Calculated properties

When an O-vacancy–F complex near the SiO2/Si0.75Ge0.25(001) interface (Si0.75Ge0.25 strained to Si) (in the amorphous SiO2, 0.4 Å away from interface 1) is calculated with HSE06 (remark: one site in one model; shallow levels aren't counted; its depth differs with its charge), the stable charge with the Fermi level at the VBM of Si0.75Ge0.25 is 1 e and the stable charge with the Fermi level at the CBM of Si0.75Ge0.25 is 0.00 e.